Calculated properties

With r²SCAN+rVV10 with HSE06 band edges, we obtain for the P-62m CaAgP(10-10)/P-3m1 CaZn2P2(0001) heterointerface a valence band lineup (CaAgP measured from CaZn2P2) of 0.906 eV and a conduction band lineup (CaAgP measured from CaZn2P2) of -0.448 eV.